{"compound": "Ti₂RhAl₃", "space_group": "P3m1, no. 156", "method": "hybrid DFT (HSE06)", "density of states within about 0.2 eV of the Fermi level [states/eV per atom]": 0.361}
{"compound": "CaNi₃Al₂", "space_group": "P6/mmm, no. 191", "system": "at 8 GPa", "method": "DFT (r2SCAN)", "remark": "doubtful", "density of states within about 0.2 eV of the Fermi level [states/eV per atom]": 0.366}
{"compound": "Ba₂NaO₃", "space_group": "Immm, no. 71", "method": "GAM", "density of states within about 0.2 eV of the Fermi level [states/eV per atom]": 1.759}
{"compound": "MgAu₂AgAl₂", "space_group": "P3̄m1, no. 164", "method": "OFR2", "density of states within about 0.2 eV of the Fermi level [states/eV per atom]": 0.227}
{"compound": "YCrSi", "space_group": "P4/nmm", "method": "revTPSS", "remark": "not the ground state; doubtful", "density of states within about 0.2 eV of the Fermi level [states/eV per atom]": 1.192}
{"compound": "Ba₂NiLi", "space_group": "R3m, no. 160", "method": "DFT (PBEsol)", "density of states within about 0.2 eV of the Fermi level [states/eV per atom]": 1.027, "mean Fermi velocity [10⁵ m/s]": 2.413}
{"compound": "PtCuAl", "space_group": "Ama2", "method": "LDA (VWN)", "density of states within about 0.2 eV of the Fermi level [states/eV per atom]": 0.344}
{"compound": "Ta₂WCB₂", "space_group": "Amm2, no. 38", "method": "SCAN", "density of states within about 0.2 eV of the Fermi level [states/eV per atom]": 0.508}
{"compound": "NbRh3Ga2", "space_group": "P4/mmm", "method": "DFT (PBEsol)", "density of states within about 0.2 eV of the Fermi level [states/eV per atom]": 0.338}
{"compound": "TaCoGe", "space_group": "P4/nmm, no. 129", "method": "DFT (r2SCAN)", "density of states within about 0.2 eV of the Fermi level [states/eV per atom]": 0.364}
{"compound": "HgScAu₂Si₂", "space_group": "P6̄m2, no. 187", "method": "SCAN", "density of states within about 0.2 eV of the Fermi level [states/eV per atom]": 0.302}
{"compound": "HfVCSi", "space_group": "Pmn2₁, no. 31", "method": "HSE12s", "density of states within about 0.2 eV of the Fermi level [states/eV per atom]": 0.452}
{"compound": "MgPd₂", "space_group": "Fd3̄m, no. 227", "method": "DFT (PBEsol)", "remark": "doubtful", "density of states within about 0.2 eV of the Fermi level [states/eV per atom]": 0.573}
{"compound": "CaCu5Si", "space_group": "P4/mmm", "method": "LDA (VWN)", "density of states within about 0.2 eV of the Fermi level [states/eV per atom]": 0.274}
{"compound": "ZrNi2P2", "space_group": "I4/mmm", "system": "+0.5% biaxial strain in the (100) plane", "method": "DFT (LDA)", "density of states within about 0.2 eV of the Fermi level [states/eV per atom]": 0.402}
{"compound": "TiSnTaS₆", "space_group": "P3m1, no. 156", "method": "DFT (r2SCAN)", "density of states within about 0.2 eV of the Fermi level [states/eV per atom]": 0.306}